Simulation summary

r²SCAN+rVV10 predicts that AcOCl (P4/nmm) has a B_0 of 76 GPa.
r²SCAN+rVV10 predicts that HfZrAs2Br2 (Pmm2) has a B_0 of 36 GPa.